Simulation summary

Task: estimate the r²SCAN result for a sheet of SnPbSSe (remark: doubtful: it includes the strain energy of another functional's geometry).
Answer: mixing energy relative to isostructural Sn$_{2}$SSe and Pb$_{2}$SSe sheets -3.578 meV per atom

Task: estimate the GGA-PBE result for an isolated sheet of SnPb$_{3}$S$_{2}$Se$_{2}$ (remark: doubtful: it includes the strain energy of another functional's geometry).
Answer: mixing energy relative to isostructural Sn$_{2}$SSe and Pb$_{2}$SSe sheets 1.308 meV per atom